{"compound": "Cs6 Pb1 Se4", "space_group": "P6₃mc", "method": "r²SCAN+rVV10", "shear modulus μ [GPa]": 5, "tensile modulus [GPa]": 14}
{"compound": "andalusite-type Al₂GeO₅", "method": "HSE06", "computed lowest direct bandgap [eV]": 5.74, "theoretical density [g/cc]": 3.80, "energy relative to the most stable decomposition products [meV atom⁻¹]": 9}
{"compound": "Ta2GaSb3", "space_group": "P-4m2", "method": "r²SCAN", "Fermi velocity (RMS average) [10⁵ m/s]": 3.20, "ω_p,a [eV]": 2.13, "ħω_p,b [eV]": 2.13, "Drude plasma frequency for E ∥ c [eV]": 1.75}
{"compound": "Zr3CBi", "space_group": "Cmcm", "method": "PBEsol", "net spin moment [Bohr magnetons per atom]": 0.00}
{"compound": "Mo1 N3 Y1 (001)", "space_group": "Pna2₁", "method": "r²SCAN+rVV10", "remark": "may be polar", "surface energy σ [J m⁻²]": 1.95}
{"compound": "RbBiTe2", "space_group": "R-3m", "method": "r²SCAN+rVV10", "enthalpy of formation [eV per atom]": -0.73}
{"compound": "CaTi5O11", "space_group": "Pnma", "method": "HSE06", "computed bandgap [eV]": 4.17}
{"compound": "La5 Sb1 Te4", "space_group": "I4/m", "method": "r²SCAN+rVV10", "compression modulus [GPa]": 60}